* NaZr₂TiN₄ [Cmmm, orthorhombic]: a learned potential, quasi-harmonic to first order, on a structure that the potential relaxed and DFT didn't thermal expansion along c at 300 K by a learned potential 9.3 10⁻⁶/K
* NaCdP [P4/nmm, tetragonal]: r2SCAN+rVV10 with independent particles and HSE06's gap, where absorption reaches 1 per μm photon energy at which absorption reaches 1 per μm 1.02 eV
* FeNiPtGe [Pmmm, orthorhombic]: DFT-r2SCAN lead of parallel spins over the best other order -89 meV per magnetic atom
* KNaPb₂O₃ [C2, monoclinic]: DFT-r2SCAN volume 19 Å³ per atom
* Hf₂Cd [I4/mmm, tetragonal]: DFT-r2SCAN formation energy -0.1 eV per atom
* CaY₂Se₄ [I4̄2d, tetragonal]: DFT-r2SCAN density 5.26 g/cm³, energy above competing phases 60 meV/atom, cohesive energy 5.09 eV/atom; vs experimental value: CaY2Se4 (Yb3Se4 type): density 4.47 g/cm³ (X-ray)
* Tl₂CaSe₂ [R3̄m, rhombohedral]: r2SCAN+rVV10 electron effective mass 1.00 electron masses
* Hg₂SiSe₄ [I4̄, tetragonal]: r2SCAN+rVV10 volume 26 Å³ per atom
* SrLa₂Sn₂As₄ [P3̄m1, trigonal]: r2SCAN+rVV10 formation energy -1.1 eV per atom
* kononovite (NaMg(SO₄)F): DFT-r2SCAN calculated least direct gap 6.70 eV
* Mg₃B₄ [Immm, orthorhombic]: DFT-r2SCAN logarithmic mean energy of the phonons that couple 51.6 meV, product of λ and the phonons' mean square energy in r2SCAN 1085 meV²
* RbKSe [Pnma, orthorhombic]: DFT-HSE06 calculated band gap 3.0 eV